Simulation summary

Within rVV10, ordered W0.25Mo0.75SeTe (#156) (under +3.38% shear between [1-100] and [11-20]) (remark: without LO-TO splitting) is found to have a highest-frequency Γ mode without LO–TO splitting of 317 cm⁻¹.